r²SCAN predicts that orthorhombic Y-Pt-Ga compound Y2Pt2Ga in Immm, No. 71 has a bulk modulus of 123 GPa.
r²SCAN gives cubic Gd-Ir-Cd compound Gd4IrCd in F-43m, No. 216 a bulk modulus of 61 GPa.
r²SCAN gives trigonal barium aluminum hafnium oxide Ba3Al2HfO8 in P-3m1, No. 164 a bulk modulus of 112 GPa.
r2SCAN+U gives triclinic aluminum titanium oxide Al2Ti7O15 in P-1, No. 2 a bulk modulus of 212 GPa.
r²SCAN gives orthorhombic Pt-Cd compound Pt3Cd in Cmmm, No. 65 a bulk modulus of 215 GPa.
r²SCAN gives rhombohedral titanium oxide Ti3O2 in R-3c, No. 167 a bulk modulus of 216 GPa.
r²SCAN gives tetragonal silver magnesium vanadium oxide AgMgVO4 in I-4, No. 82 a bulk modulus of 61 GPa.
r2SCAN+U gives Mn2HfWO8 in Cmmm a bulk modulus of 161 GPa.
r²SCAN gives Ca4Mg3Ir2 in C2/m a bulk modulus of 36 GPa.
r²SCAN predicts that rhombohedral Tl6TeO6 in R-3, No. 148 has a bulk modulus of 33 GPa.
r²SCAN predicts that BaRhZnIn2 in P4/mmm has a bulk modulus of 64 GPa.
r²SCAN gives tetragonal Ni-Ru-Ir compound NiRuIr6 in P4/mmm, No. 123 a bulk modulus of 344 GPa.
r²SCAN predicts that triclinic Sm3(BO3)S3 in P-1, No. 2 has a bulk modulus of 99 GPa.
r²SCAN predicts that orthorhombic cobalt tantalum selenide Co2Ta11Se8 in Pnnm, No. 58 has a bulk modulus of 86 GPa.
r²SCAN gives hexagonal scandium zinc oxide Sc3ZnO in P6_3/m, No. 176 a bulk modulus of 94 GPa.
r2SCAN+rVV10 gives tetragonal Ba3InSe4Br in I4/mcm, No. 140 a bulk modulus of 38 GPa.
r2SCAN+rVV10 predicts that rhombohedral GaGeSb in R-3m, No. 166 has a bulk modulus of 59 GPa.
r²SCAN predicts that tetragonal holmium iron silicide HoFe2Si2 in I4/mmm, No. 139 has a bulk modulus of 134 GPa.
r²SCAN gives hexagonal Cs2NaC6N9 in P6_3/m, No. 176 a bulk modulus of 16 GPa.
r²SCAN predicts that rhombohedral hafnium carbide Hf2C in R-3m, No. 166 has a bulk modulus of 141 GPa.
r²SCAN gives monoclinic Sc-Mg-Pt compound Sc2Mg3Pt4 in C2/m, No. 12 a bulk modulus of 121 GPa.
r²SCAN gives tetragonal barium zinc fluoride Ba2ZnF6 in I4/mmm, No. 139 a bulk modulus of 67 GPa.
r²SCAN gives orthorhombic Hf-Rh-Ir compound Hf2Rh3Ir3 in Pmmm, No. 47 a bulk modulus of 269 GPa.
r²SCAN gives tetragonal CaIrSiN in P4/nmm, No. 129 a bulk modulus of 141 GPa.
r²SCAN predicts that tetragonal Hf-Fe-Al compound Hf3Fe4Al in P4/mmm, No. 123 has a bulk modulus of 152 GPa.
r2SCAN+rVV10 gives triclinic C12H8CdN2O5 in P-1, No. 2 a bulk modulus of 33 GPa.
r²SCAN predicts that monoclinic Zr3C2N in C2/c, No. 15 has a bulk modulus of 242 GPa.
r²SCAN predicts that hexagonal praseodymium zinc germanide Pr2Zn6Ge3 in P-62m, No. 189 has a bulk modulus of 85 GPa.
r2SCAN+rVV10 predicts that monoclinic C10H20O2 in P2_1, No. 4 has a bulk modulus of 12 GPa.
r²SCAN predicts that tetragonal La-Ag-Ga compound LaAg2Ga2 in I4/mmm, No. 139 has a bulk modulus of 83 GPa.
r²SCAN predicts that tetragonal Nb-Co-Zn compound Nb2Co2Zn in P4/mbm, No. 127 has a bulk modulus of 174 GPa.
r²SCAN predicts that monoclinic Sc4Sb2AsTe in P2/m, No. 10 has a bulk modulus of 75 GPa.